Calculated properties

With LDA, we obtain for Ga₄InBAs₆ (space group Pm) (remark: doubtful: the cell and its end members may not have kept one structure) a formation energy referenced to the Pm phases of In₅BAs₆ and Ga₅BAs₆ of 11.26 meV/atom.